{"compound": "interstitial Cu near the a-SiO2/a-InGaZnO4 interface", "system": "host a-InGaZnO4, depth from interface 2: 0.2 Å, bonded neighbors: 4 O at q = +3, 2 O at q = +1", "method": "HSE06 hybrid DFT", "remark": "one site in one model; shallow levels aren't counted", "energetically favored charge state with the Fermi level at the top of the valence band of amorphous InGaZnO4 [e]": 2, "thermodynamically stable charge state for EF at the a-InGaZnO4 CBM [e]": 1}